r2SCAN+U predicts that KLaTi2O6 [P4/mmm] has a net spin moment of 0.00 μB/atom.
r2SCAN meta-GGA gives Li3LaBi2 [P-3m1] a calculated smallest direct gap of 1.01 eV.